First-principles data

With DFT (PBEsol), we obtain for NaO [Immm] (-1.2% biaxial strain in the (010) plane) an effective mass of electrons of 0.76 m_0.

With DFT (PBE), we obtain for Mg2TiSiO6 [R3] an effective mass of electrons of 2.16 m_0.